Calculated properties

| crystal | system | method | remark | energy barrier for polarization reversal [meV per 4-atom cell] |
|---|---|---|---|---|
| SnS-structured monolayer SnSiSSe with Si and Se uppermost and Sn and S lowermost | uniform switching path, fixed lattice constants | LDA | not checked against measurements | 46.44 |
| monolayer SnSiSe2 in the SnS structure, Si and Se on top, Sn and Se at the bottom | uniform switching path, fixed lattice constants | HSE06 on r2SCAN+rVV10 geometries | not checked against measurements; not at this method's own saddle | 633.97 |
| monolayer SiGeS2 in the SnS structure, Si and S on top, Ge and S at the bottom | uniform switching path, fixed lattice constants | r2SCAN | not checked against measurements; the gap closes away from the polar form, so it's sensitive to the k-mesh | 977.41 |